{"compound": "MgPd2PtAl2", "space_group": "Pmc21", "method": "r2SCAN, for the best-conducting or the mean polarisation", "remark": "above a zero of ε1 at 5.09 eV that is too damped to count", "ħω_p of the lowest plasmon (most conductive polarisation or polarisation average) [eV]": 17.84}
{"compound": "Ba2Pd", "space_group": "R-3m", "method": "r2SCAN, for the best-conducting or the mean polarisation", "remark": "above a zero of ε1 at 2.71 eV that is too damped to count", "ħω_p of the lowest plasmon (most conductive polarisation or polarisation average) [eV]": 5.78}
{"compound": "K6MgAu8", "space_group": "#71", "method": "r2SCAN+rVV10, for the best-conducting or the mean polarisation", "ħω_p of the lowest plasmon (most conductive polarisation or polarisation average) [eV]": 6.97}
{"compound": "KPo4Te3", "space_group": "R-3m", "method": "r2SCAN, for the best-conducting or the mean polarisation", "remark": "above a zero of ε1 at 0.53 eV that is too damped to count", "ħω_p of the lowest plasmon (most conductive polarisation or polarisation average) [eV]": 5.26}
{"compound": "Ba3Ag8", "space_group": "P-6m2", "method": "r2SCAN, for the best-conducting or the mean polarisation", "remark": "above a zero of ε1 at 3.84 eV that is too damped to count", "ħω_p of the lowest plasmon (most conductive polarisation or polarisation average) [eV]": 7.69}
{"compound": "Pd16S7", "space_group": "I-43m", "method": "r2SCAN, for the best-conducting or the mean polarisation", "remark": "above a zero of ε1 at 0.44 eV that is too damped to count", "ħω_p of the lowest plasmon (most conductive polarisation or polarisation average) [eV]": 16.20}
{"compound": "AgGaAl4", "space_group": "#63", "method": "r2SCAN, for the best-conducting or the mean polarisation", "ħω_p of the lowest plasmon (most conductive polarisation or polarisation average) [eV]": 15.01}
{"compound": "NdScTe2", "space_group": "#166", "method": "r2SCAN, for the best-conducting or the mean polarisation", "remark": "above a zero of ε1 at 2.08 eV that is too damped to count", "ħω_p of the lowest plasmon (most conductive polarisation or polarisation average) [eV]": 15.85}